First-principles data

COS on clean Ir(111), molecular adsorption, coverage 0.98 nm⁻² by rev-vdW-DF2 (remark: at best metastable, as a reacted form is lower in r2SCAN+rVV10) => shortest bond from adsorbate C to surface Ir 2.00 Å